{"compound": "Hg3BeTe4", "space_group": "P-43m", "system": "holes", "method": "r2SCAN with spin–orbit coupling", "remark": "The undoped crystal's own electrons and holes change the coefficient by 10 μV/K or more up to 10¹⁹ per cm³ at 600 K and up to 10¹⁹ at 900 K, and the second set's often at heavier doping and lower temperature too. Those values, of which some even have their sign reversed, hang on the gap, and on giving electrons and holes the same relaxation time. r2SCAN usually makes a gap too narrow. HSE06 gives these bands a gap of 0.63 eV", "highest power factor over relaxation time (300 K) [×10¹⁰ W/(m K² s)]": 6.5, "highest power factor over relaxation time (600 K) [×10¹⁰ W/(m K² s)]": 19, "highest power factor over relaxation time (900 K) [×10¹⁰ W/(m K² s)]": 38}
{"compound": "orthorhombic ZnBeTe2", "space_group": "Pmn21", "system": "holes", "method": "HSE06 with spin–orbit coupling", "highest power factor over relaxation time (with a coefficient of at least 100 microvolt per K, 300 K) [×10¹⁰ W/(m K² s)]": 5.3}
{"compound": "tetragonal LiIrSn4", "space_group": "I4/mcm", "system": "electron carriers", "method": "r2SCAN with spin–orbit coupling", "remark": "The undoped crystal's own electrons and holes change the coefficient by 10 μV/K or more up to 10²¹ per cm³ at 300 K, up to 10²¹ at 600 K and up to 10²¹ at 900 K, and the second set's often at heavier doping and lower temperature too. Those values hang on the overlap, and on giving electrons and holes the same relaxation time. HSE06 gives these bands no gap", "highest power factor over relaxation time (300 K) [×10¹⁰ W/(m K² s)]": 15, "highest power factor over relaxation time (600 K) [×10¹⁰ W/(m K² s)]": 23, "highest power factor over relaxation time (900 K) [×10¹⁰ W/(m K² s)]": 21}
{"compound": "CdS", "space_group": "P63mc", "system": "holes", "method": "r2SCAN with spin–orbit coupling", "highest power factor over relaxation time (300 K) [×10¹⁰ W/(m K² s)]": 10, "highest power factor over relaxation time (600 K) [×10¹⁰ W/(m K² s)]": 26, "highest power factor over relaxation time (900 K) [×10¹⁰ W/(m K² s)]": 46}
{"compound": "tetragonal MgZnSnSe4", "space_group": "I-4", "system": "electron carriers", "method": "HSE06 with spin–orbit coupling", "highest power factor over relaxation time (with a coefficient of at least 100 microvolt per K, 300 K) [×10¹⁰ W/(m K² s)]": 1.8, "highest power factor over relaxation time (with a coefficient of at least 100 microvolt per K, 600 K) [×10¹⁰ W/(m K² s)]": 4.9, "highest power factor over relaxation time (with a coefficient of at least 100 microvolt per K, 900 K) [×10¹⁰ W/(m K² s)]": 21}
{"compound": "Sr2InAlS5", "space_group": "Cmc21", "system": "electrons", "method": "HSE06 with spin–orbit coupling", "highest power factor over relaxation time (with a coefficient of at least 100 microvolt per K, 300 K) [×10¹⁰ W/(m K² s)]": 2.6}
{"compound": "ilmenite-type calcium stannate", "system": "electron carriers", "method": "r2SCAN with spin–orbit coupling", "highest power factor over relaxation time (300 K) [×10¹⁰ W/(m K² s)]": 2.6, "highest power factor over relaxation time (600 K) [×10¹⁰ W/(m K² s)]": 7.1, "highest power factor over relaxation time (900 K) [×10¹⁰ W/(m K² s)]": 13}
{"compound": "orthorhombic silver indium telluride", "space_group": "Pna21", "system": "electron carriers", "method": "r2SCAN with spin–orbit coupling", "remark": "The undoped crystal's own electrons and holes change the coefficient by 10 μV/K or more up to 10¹⁸ per cm³ at 900 K, and the second set's often at heavier doping and lower temperature too. Those values hang on the gap, and on giving electrons and holes the same relaxation time. r2SCAN usually makes a gap too narrow. HSE06 gives these bands a gap of 0.85 eV", "highest power factor over relaxation time (300 K) [×10¹⁰ W/(m K² s)]": 0.95, "highest power factor over relaxation time (600 K) [×10¹⁰ W/(m K² s)]": 2.6, "highest power factor over relaxation time (900 K) [×10¹⁰ W/(m K² s)]": 6.4}
{"compound": "tetragonal bismuth pentafluoride", "space_group": "I4/m", "system": "electron carriers", "method": "HSE06 with spin–orbit coupling", "highest power factor over relaxation time (300 K) [×10¹⁰ W/(m K² s)]": 3.9, "highest power factor over relaxation time (600 K) [×10¹⁰ W/(m K² s)]": 11, "highest power factor over relaxation time (900 K) [×10¹⁰ W/(m K² s)]": 19}
{"compound": "rhombohedral barium carbonate", "space_group": "R3m", "system": "holes", "method": "HSE06 with spin–orbit coupling", "highest power factor over relaxation time (300 K) [×10¹⁰ W/(m K² s)]": 9.1, "highest power factor over relaxation time (600 K) [×10¹⁰ W/(m K² s)]": 24, "highest power factor over relaxation time (900 K) [×10¹⁰ W/(m K² s)]": 34}
{"compound": "tetragonal Sr3O(CO4)", "space_group": "I4/mcm", "system": "holes", "method": "HSE06 with spin–orbit coupling", "highest power factor over relaxation time (300 K) [×10¹⁰ W/(m K² s)]": 14, "highest power factor over relaxation time (600 K) [×10¹⁰ W/(m K² s)]": 40, "highest power factor over relaxation time (900 K) [×10¹⁰ W/(m K² s)]": 54}
{"compound": "orthorhombic SrSn4Te5", "space_group": "Immm", "system": "holes", "method": "r2SCAN with spin–orbit coupling", "remark": "The undoped crystal's own electrons and holes change the coefficient by 10 μV/K or more up to 10¹⁸ per cm³ at 600 K and up to 10¹⁹ at 900 K, and the second set's often at heavier doping and lower temperature too. Those values hang on the gap, and on giving electrons and holes the same relaxation time. r2SCAN usually makes a gap too narrow. HSE06 gives these bands a gap of 0.48 eV", "highest power factor over relaxation time (with a coefficient of at least 100 microvolt per K, 300 K) [×10¹⁰ W/(m K² s)]": 11}